We ran r2SCAN+rVV10 on a-Al₀.₇Si₀.₃O₀.₆₆N₀.₆₆ (remark: a learned potential made the glass) and found that its harmonic heat capacity (100 K) is 0.201 J/(g K), its harmonic heat capacity (150 K) is 0.368 J/(g K), its harmonic heat capacity (200 K) is 0.519 J/(g K), its harmonic heat capacity (250 K) is 0.647 J/(g K), its harmonic heat capacity (300 K) is 0.751 J/(g K) and its harmonic heat capacity (400 K) is 0.900 J/(g K).
We ran r2SCAN+rVV10 on a-Al₀.₆₃Si₀.₃₇O₁.₄₂N₀.₁₈ (remark: a learned potential made the glass) and found that its harmonic heat capacity (100 K) is 0.226 J/(g K), its harmonic heat capacity (150 K) is 0.392 J/(g K), its harmonic heat capacity (200 K) is 0.538 J/(g K), its harmonic heat capacity (250 K) is 0.661 J/(g K), its harmonic heat capacity (300 K) is 0.761 J/(g K) and its harmonic heat capacity (400 K) is 0.905 J/(g K).
We ran r2SCAN+rVV10 on a-(Al₂O₃)₀.₆₆₇(GeO₂)₀.₃₃₃ (remark: a learned potential made the glass) and found that its harmonic heat capacity (500 K) is 0.879 J/(g K) and its harmonic heat capacity (600 K) is 0.925 J/(g K).
When a-(B₂O₃)₀.₅₀₄(SiO₂)₀.₄₉₆ is calculated with r2SCAN+rVV10 (remark: a learned potential made the glass), the harmonic heat capacity (500 K) is 1.12 J/(g K) and the harmonic heat capacity (600 K) is 1.21 J/(g K).
When amorphous C46Si24H19N11 at 2.777 g/cm³ is calculated with r2SCAN+rVV10 (remark: a learned potential made the glass), the harmonic heat capacity (500 K) is 1.16 J/(g K) and the harmonic heat capacity (600 K) is 1.28 J/(g K).
We ran r2SCAN+rVV10 on a-Al₀.₇₆Hf₀.₁₇Si₀.₀₇O₁.₄₃N₀.₁₂ (remark: a learned potential made the glass) and found that its harmonic heat capacity (500 K) is 0.692 J/(g K) and its harmonic heat capacity (600 K) is 0.727 J/(g K).
When a-(SiO₂)₀.₈₁₇(La₂O₃)₀.₁₂₄(Al₂O₃)₀.₀₅₉ is calculated with r2SCAN+rVV10 (remark: a learned potential made the glass), the harmonic heat capacity (500 K) is 0.711 J/(g K) and the harmonic heat capacity (600 K) is 0.752 J/(g K).
We ran r2SCAN+rVV10 on a-(In₂O₃)₀.₆₆₄(Al₂O₃)₀.₂₀₆(ZnO)₀.₁₃₁ (remark: a learned potential made the glass) and found that its harmonic heat capacity (100 K) is 0.174 J/(g K), its harmonic heat capacity (150 K) is 0.257 J/(g K), its harmonic heat capacity (200 K) is 0.323 J/(g K), its harmonic heat capacity (250 K) is 0.371 J/(g K), its harmonic heat capacity (300 K) is 0.407 J/(g K) and its harmonic heat capacity (400 K) is 0.452 J/(g K).
When amorphous Hf60Y30Al10 oxynitride with 50% N is calculated with r2SCAN+rVV10 (remark: a learned potential made the glass), the harmonic heat capacity (500 K) is 0.344 J/(g K) and the harmonic heat capacity (600 K) is 0.355 J/(g K).
We ran r2SCAN+rVV10 on a-Sb₃₈Se₅₇S₅ (at.%) (remark: a learned potential made the glass) and found that its harmonic heat capacity (100 K) is 0.204 J/(g K), its harmonic heat capacity (150 K) is 0.234 J/(g K), its harmonic heat capacity (200 K) is 0.248 J/(g K), its harmonic heat capacity (250 K) is 0.255 J/(g K), its harmonic heat capacity (300 K) is 0.259 J/(g K) and its harmonic heat capacity (400 K) is 0.263 J/(g K).
When amorphous Co₅₃Fe₂₇Hf₁₄Si₆ alloy (at.%) is calculated with r²SCAN (remark: a learned potential made the glass), the harmonic heat capacity (500 K) is 0.331 J/(g K) and the harmonic heat capacity (600 K) is 0.334 J/(g K).
We ran r2SCAN+rVV10 on Al<sub>33.9</sub>Si<sub>5.1</sub>O<sub>61</sub> glass (remark: a learned potential made the glass) and found that its harmonic heat capacity (500 K) is 1.01 J/(g K) and its harmonic heat capacity (600 K) is 1.07 J/(g K).